When wurtzite BeO (+3.6% [1-100] uniaxial strain) is calculated with DFT-PBEsol, the calculated lowest direct bandgap is 7.217 eV. In the lab, unstrained BeO (P63mc) shows a band gap of 10.5 eV (300 K, average over anisotropy).

We ran RPA@r2SCAN on monoclinic GaScIn2N4 (Cm) and found that its E_form is -0.45 eV/atom.

We ran optB88-vdW on orthorhombic W2IrCu (Fmmm) and found that its mean atomic volume is 14.7 Å³/atom.

When B2CO (I-42d) (at 5 GPa) is calculated with DD-RSH-CAM, the calculated band gap is 5.06 eV.

When orthorhombic Sn3Si2Ge (Imm2) (ε_biax = -0.5% in the (001) plane) is calculated with PBE0-1/3 (remark: without LO-TO splitting), the highest-frequency Γ mode without LO–TO splitting is 405 cm^-1.

We ran DFT-PBEsol on monoclinic Ca3Pb6BiSb2 (C2/m) (fixed Ca3In6BiSb2 cell) and found that its lowest zone-center optical phonon frequency (negative if imaginary) is 30.48 cm^-1.

We ran DFT-HSE06 on AgIn2SbS2 (I-4m2) and found that its calculated lowest direct bandgap is 0.265 eV.

We ran DFT-PBEsol on tetragonal ScTiP2 (P4/mmm) and found that its Debye characteristic temperature from elastic data is 573.8 K.

We ran DFT-PBEsol on HfSnO4 (P21/c) and found that its mean atomic volume is 12.3 Å³/atom.

When Cs2Al2P2S (C2/m) is calculated with PET-OMat-S (machine-learned potential), the bulk modulus B is 26 GPa.

We ran r2SCAN+D3(BJ) on delta-AuSn (P63/mmc) (+2.4% biaxial strain in the (0001) plane) and found that its calculated band gap is 0.00 eV. Experimentally, unstrained AuSn (B8_1, P63/mmc) has a band gap of 0 eV (a metal, no gap).

We ran DFT-PBEsol on orthorhombic GaAl4N5 (Immm) and found that its directionally averaged hole effective mass (harmonic mean) is 0.670 m_e, its shear modulus (VRH average) is 207.1 GPa, its aggregate Young's modulus Y (VRH) is 489.9 GPa, its isotropic Poisson ratio (VRH) is 0.183 and its longitudinal wave speed c_L in a polycrystal is 10.51 km s⁻¹.

We ran DFT-r2SCAN on tetragonal TaVSn2 (I4mm) (under an applied pressure of 1 GPa) and found that its density of states N(E) averaged over approximately E_F ± 0.2 eV is 0.816 states/eV per atom and its Fermi velocity averaged over the Fermi surface is 3.148 10⁵ m/s.

We ran SOGGA on rock-salt InSe (Fm-3m) and found that its density of states N(E) averaged over approximately E_F ± 0.4 eV is 0.466 states/eV per atom.

We ran DFT-HSE06 on monoclinic AgZnScSe3 (Cm) and found that its E_form is -1.04 eV/atom.

When rhombohedral RbScTe2 (R-3m) is calculated with DFT-PBEsol, the Debye characteristic temperature from elastic data is 205.0 K.